Simulation summary

1. GeSc2Se2Te2, 2D slab: rev-vdW-DF2 calculated VBM–CBM gap 0.21 eV
2. MoWSSe3 in P3m1, #156, (2+2) SL: PBE+D3(BJ) V/N 19.1 A^3/atom